First-principles data

Within r2SCAN + T-matrix and Boltzmann transport, Mn on C's site in 4H-SiC [P63mc] (4H polytype, quasi-cubic (k) C site, charge +2, 3 unpaired electrons, Mn relaxed off the site, like an interstitial beside a vacancy, no free-carrier scattering, 1e20 defects/cm³, averaged over directions) (remark: this method missed its lab check on dopants that give free carriers; the defect's scattering is probably a little low; leaves out scattering by the defect's spin or reorientation) is found to have a κL reduction at 300 K of 66 % and an excess thermal resistivity at 300 K of 4.6 m K/kW.